DFT results

1. copper aluminum telluride (CuAlTe₂) in P-4m2, no. 115, carriers: electrons: a thermal average over PBEsol's bands (fitted to HSE06's, with spin-orbit coupling) conduction-band conductivity mass m*_σ based on HSE06 band energies 0.238 m0
2. Li₂TiS₃ in R-3, no. 148: r2SCAN enthalpy of formation -1.5 eV atom⁻¹
3. CsDySiS₄ in P2₁2₁2₁, no. 19: r2SCAN+rVV10 crystallographic density D_x 4.08 g/cm³, energy relative to competing phases -45 meV/atom [lab value: CsDySiS4 (orthorhombic): density = 4.012 g/cm³ (X-ray density)]
4. GeSi₂N₂ in Cmc2₁, no. 36: r2SCAN crystallographic density D_x 3.65 g/cm³, energy relative to competing phases 192 meV/atom, cohesive energy (E_coh) 5.26 eV atom⁻¹